* SbInSe2 (R3m, rhombohedral), on the lattice of AlInSe2: HSE06 hybrid DFT theoretical band gap 0.0 eV
* HfCl4 (I4_1/amd, tetragonal): HSE06 hybrid DFT theoretical band gap 4.2 eV
* ScBi3S6 (R-3): SOGGA theoretical band gap 1.4 eV
* BaRaPdO3 (C2/c, monoclinic): r2SCAN meta-GGA theoretical band gap 0.2 eV
* Sc3Ru2Ga (P4/mmm, tetragonal): WC theoretical band gap 0.0 eV
* Ta2Mo (P4/mmm): BEEF-vdW theoretical band gap 0.0 eV
* CaYAgTe3 (Cmcm, orthorhombic): DD-r2SCANH theoretical band gap 1.6 eV
* ZrPtSSe3 (P3m1, trigonal), +0.75% biaxial strain in the (0001) plane: HISS+SOC theoretical band gap 0.7 eV
* NaAgSe (P6_3/mmc, hexagonal): r2SCAN meta-GGA theoretical band gap 0.2 eV
* Ti4Cr (I4/m, tetragonal), -3% biaxial strain in the (001) plane: HSE06 hybrid DFT theoretical band gap 0.0 eV
* Na2TaBiO6 (R3, rhombohedral), -0.8% biaxial strain in the (10-10) plane: v2-sregTM theoretical band gap 1.7 eV
* Lu4NO3 (Pm-3m), on the lattice of Sc4NO3: HSE06 hybrid DFT theoretical band gap 0.0 eV
* Ag2MnSnSe4 (I-42m, tetragonal): HISS theoretical band gap 1.3 eV
* Lu2Se3 (C2/m, monoclinic): GGA-PBEsol theoretical band gap 0.9 eV
* wurtzite BP (P6_3mc, hexagonal): HSE06 hybrid DFT theoretical band gap 1.7 eV; vs experiment: BP (F-43m): band gap = 2.1 eV
* ZrPtPb (F-43m, cubic), on the lattice of ZrPtSn: HSEsol theoretical band gap 1.1 eV